DFT results

formula; space group; method; incompressibility [GPa]
W2CoLi2O8; P-1; r2SCAN+U; 121
Ca7In3N2; Cmmm; r2SCAN meta-GGA; 48
Pt3Gd; Pm-3m; r2SCAN meta-GGA; 182
Sn2InI5; I4/mcm; r2SCAN+rVV10; 16